Al2PAsO8 (space group Cmmm); PET-MAD-S 1.6 (machine-learned potential); V/N: 8 A^3/atom
NaAuF6 (space group R-3m), at 1.5 GPa; AM05; V/N: 13 A^3/atom
CaS2 (space group I4/mcm); rMS-RPBEl; formation energy per atom: -1.3 eV per atom
Al6GaP7 (space group R3m, rhombohedral); GW (G0W0@PBE); computed minimum direct energy gap: 3.052 eV